SnSSe (space group P3m1, no. 156), neutral sulfur vacancy (site 2 of 2), cell size N<sub>atoms</sub> = 24 by PBE+D3(BJ) -> mean outward shift of the defect site's first shell of neighbours 0.025 Å, largest shift of a host atom 0.693 Å
NiSi (space group Pmmn), neutral Si vacancy, 32-atom cell by DFT-r2SCAN -> mean outward shift of the defect site's first shell of neighbours -0.013 Å, largest shift of a host atom 0.137 Å
A15 Ti<sub>3</sub>Ir (space group Pm-3n, no. 223), neutral titanium vacancy, cell size N<sub>atoms</sub> = 32 by DFT-r2SCAN -> mean outward shift of the defect site's first shell of neighbours -0.026 Å, largest shift of a host atom 0.418 Å
TaNbP2 (space group Cm), neutral P vacancy (site 2 of 6), 36-atom cell by DFT-PBEsol -> mean outward shift of the defect site's first shell of neighbours 0.005 Å, largest shift of a host atom 0.042 Å
manganese nickel phosphide MnNiP (space group P-62m, no. 189), neutral nickel vacancy, cell size N<sub>atoms</sub> = 27 by DFT-PBEsol -> mean outward shift of the defect site's first shell of neighbours -0.092 Å, largest shift of a host atom 0.121 Å
B<sub>12</sub>P<sub>6</sub>As<sub>3</sub>BiSb<sub>2</sub> (space group Pm, no. 6), neutral boron vacancy (site 7 of 9), cell size N<sub>atoms</sub> = 24 by DFT-r2SCAN -> mean outward shift of the defect site's first shell of neighbours -0.024 Å, largest shift of a host atom 0.234 Å
lithium yttrium sulfide LiYS<sub>2</sub> (space group R-3m, no. 166), neutral sulfur vacancy, cell size N<sub>atoms</sub> = 28 by DFT-PBE -> mean outward shift of the defect site's first shell of neighbours 0.057 Å, largest shift of a host atom 0.137 Å
calcium fluoride (CaF<sub>2</sub>) (space group Fm-3m, no. 225), neutral calcium vacancy, cell size N<sub>atoms</sub> = 48 by DFT-PBEsol -> mean outward shift of the defect site's first shell of neighbours 0.149 Å, largest shift of a host atom 0.149 Å
GeSi<sub>5</sub>N<sub>8</sub> (space group I-4, no. 82), neutral nitrogen vacancy (next to 3 Si), cell size N<sub>atoms</sub> = 28 by DFT-PBEsol -> mean outward shift of the defect site's first shell of neighbours -0.059 Å, largest shift of a host atom 0.194 Å
chalcopyrite CdSnAs2 (space group I-42d), neutral Cd vacancy, 32-atom cell by DFT-r2SCAN -> mean outward shift of the defect site's first shell of neighbours -0.307 Å, largest shift of a host atom 0.322 Å
In2GaSbAs2 (space group P3m1), neutral Sb vacancy (next to 3 Ga and 1 In), 36-atom cell by DFT-r2SCAN -> mean outward shift of the defect site's first shell of neighbours -0.693 Å, largest shift of a host atom 2.883 Å
Mg2AlN2I (space group I-4m2), neutral N vacancy, 30-atom cell by DFT-r2SCAN -> mean outward shift of the defect site's first shell of neighbours 0.067 Å, largest shift of a host atom 0.213 Å
yttrium zirconate pyrochlore, neutral yttrium vacancy, cell size N<sub>atoms</sub> = 44 by DFT-r2SCAN -> mean outward shift of the defect site's first shell of neighbours 0.223 Å, largest shift of a host atom 0.345 Å
theta-Al2O3 (space group C2/m), neutral O vacancy (site 1 of 3), 30-atom cell by DFT (LDA) -> mean outward shift of the defect site's first shell of neighbours -0.058 Å, largest shift of a host atom 0.217 Å
Mg2CdZn3S6 (space group P3m1), neutral S vacancy (site 2 of 6), 36-atom cell by DFT (LDA) -> mean outward shift of the defect site's first shell of neighbours -0.193 Å, largest shift of a host atom 0.490 Å
tantalum niobium phosphide TaNb<sub>3</sub>P<sub>4</sub> (space group C2, no. 5), neutral niobium-on-tantalum antisite defect, cell size N<sub>atoms</sub> = 32 by DFT-PBEsol -> mean outward shift of the defect site's first shell of neighbours 0.000 Å, largest shift of a host atom 0.004 Å